DFT results

We ran PET-OMat-S (machine-learned potential) on K3Bi3Te2SSe3 (Cm) (remark: without LO-TO splitting) and found that its top optical phonon is 187 cm⁻¹.

When trigonal Li2O2Sr (P-3m1, No. 164) is calculated with DFT (PBEsol) (remark: without LO-TO splitting), the top optical phonon is 543 cm⁻¹.

We ran hybrid DFT (HSE06) on hexagonal CSiTi2 (P63/mmc, No. 194) ((0001) biaxial strain, ε = +1%) (remark: without LO-TO splitting) and found that its top optical phonon is 644 cm⁻¹.

We ran DFT (r2SCAN) on orthorhombic Ag2Se2SnTe (Cmc21, No. 36) (remark: without LO-TO splitting) and found that its top optical phonon is 240 cm⁻¹.

When cubic KSbSr (F-43m, No. 216) is calculated with DFT (r2SCAN) (remark: without LO-TO splitting), the top optical phonon is 133 cm⁻¹.

We ran hybrid DFT (HSE06) on tetragonal Al2AsSb (P-4m2, No. 115) ((001) biaxial strain, ε∥ = +2.4%, ε⊥ = 0) (remark: without LO-TO splitting) and found that its top optical phonon is 348 cm⁻¹.

When rhombohedral Sb2Ta3 (R-3m, No. 166) (in the Sc3Sb2 lattice) is calculated with DFT (PBEsol) (remark: without LO-TO splitting), the top optical phonon is 166 cm⁻¹.

When tetragonal PdRuSi2Zr (I-4m2, No. 119) is calculated with DFT (PBEsol) (remark: without LO-TO splitting), the top optical phonon is 535 cm⁻¹.